Computed values

Crystal	Space group	Case	Functional	Remark	Result	measured
Ge2Si2C	#44	-	GFN1-xTB (tight binding)	-	density of states within about 0.2 eV of the Fermi level 0.105 states/eV per atom	-
YNiIn	#12	-	DFT (PBEsol)	-	density of states within about 0.2 eV of the Fermi level 0.645 states/eV per atom; shear modulus (Hill average) 37.26 GPa; Young's modulus (Hill average) 97.44 GPa; Poisson's ratio (Hill average) 0.307; longitudinal speed of sound in a polycrystal 4.307 km/s; transverse speed of sound in a polycrystal 2.271 km/s	-
CoPt3	#221	uniaxial strain ε = +1.5% along [110]	DFT (PBEsol)	doubtful	density of states within about 0.2 eV of the Fermi level 1.384 states/eV per atom; mean Fermi velocity 3.307 10⁵ m/s; spin polarisation near the Fermi level -40.49 %; energy relative to the unstrained cell 2.794 meV/atom	-
Fe3Sn	#194	under biaxial strain of -0.5% in the (10-10) plane	TM	-	density of states within about 0.2 eV of the Fermi level 0.597 states/eV per atom; spin polarisation near the Fermi level -0.21 %; largest spin moment on one atom 2.292 μB	unstrained Fe3Sn (D0_19, P63/mmc): ordered moment 2.27 μB (for Fe, 77 K)
Pd5ZnBi	#123	-	AM05	-	density of states within about 0.2 eV of the Fermi level 0.560 states/eV per atom	-
Ti4MnAu3	#123	lattice fixed to that of Ti4MnCu3	DFT-LDA	-	density of states within about 0.2 eV of the Fermi level 1.003 states/eV per atom; largest spin moment on one atom 0.000 μB	-
Cu3Li	#221	-	WC	-	density of states within about 0.2 eV of the Fermi level 0.323 states/eV per atom	-
Ti2VAu	#131	-	PBEsol+SOC	-	density of states within about 0.2 eV of the Fermi level 0.835 states/eV per atom	-
V4Au	#69	-	r2SCAN meta-GGA	-	density of states within about 0.2 eV of the Fermi level 1.038 states/eV per atom	-
TiPtAl2	#11	-	r2SCAN+rVV10	-	density of states within about 0.2 eV of the Fermi level 0.478 states/eV per atom	-
Fe2Pt	#164	under an applied pressure of 20 GPa	r2SCAN-L	-	density of states within about 0.2 eV of the Fermi level 1.057 states/eV per atom; spin polarisation near the Fermi level -74.83 %; largest spin moment on one atom 2.843 μB	-
RuCo4Ni5	#156	-	DFT-LDA	-	density of states within about 0.2 eV of the Fermi level 1.338 states/eV per atom; spin polarisation near the Fermi level -55.37 %; largest spin moment on one atom 1.633 μB	-